Simulation summary

RbCON4H [P-1] was studied in DFT-r2SCAN, where its average QTAIM atomic volume of Rb equals 27.3 Å3, its average QTAIM atomic volume of C equals 4.8 Å3, its average QTAIM atomic volume of O equals 19.0 Å3, its average QTAIM atomic volume of N equals 14.2 Å3 and its average QTAIM atomic volume of H equals 2.2 Å3. MnAu<sub>2</sub>F<sub>8</sub> [P2<sub>1</sub>/c, monoclinic] was studied in DFT-HSE06, where its largest absolute integrated magnetization in any Mn atomic sphere equals 4.22 μB. YMg<sub>5</sub>Cu<sub>2</sub> [Immm, orthorhombic] was studied in DFT-r2SCAN, where its unscreened Drude plasma energy equals 6.06 eV, its unscreened plasma energy (minimum over polarisation directions) equals 5.90 eV, its position of the lowest plasmon resonance equals 11.35 eV, its plasmonic FOM (−Re ε/Im ε) at 633 nm equals 0.71, its solar energy absorption of an opaque layer equals 27 % and its luminous transmittance T<sub>lum</sub> for a 10 nm thin film equals 27 %. Within r2SCAN+rVV10, Rb<sub>2</sub>MnSiSe<sub>4</sub> [Fddd, orthorhombic] is found to have a largest spin magnetic moment in an atom-centered sphere of 4.19 μB.